Computed values

Q: What does PBEsol with spin–orbit coupling give for CaYPt2 (P4/mmm, no. 123)?
A: The plasma frequency along the a axis is 5.8 eV and the ħω_p,c is 5.9 eV.